r2SCAN predicts that FrNaLiP [Pmn2_1, #31] has an enthalpy of mixing ΔH_mix from the Pmmn end members FrNa2P and FrLi2P of 47.70 meV atom⁻¹.